crystal, space group, case, method, remark, isotropic hyperfine parameter A_iso of ¹⁴N [MHz], nitrogen-14 anisotropic hyperfine parameter (A∥ − a)/2 [MHz], spin density integrated over the atom's Voronoi cell [electrons]
HfO2, Pca21, "N on O's site next to N on O's site, charge +1, spin 1/2, on the O site with 3 Hf at a mean 2.10 Å and the O site with 3 Hf at a mean 2.10 Å, about C1 symmetry, nucleus: N with 1 N at 1.37 Å and 4 Hf at 2.17 to 2.90 Å, part of the defect, 1.37 Å from the atom with the most spin", DD-PBE0 on HSE06 geometries, the electron may be partly the host's own, 4.05, 14.4, 0.282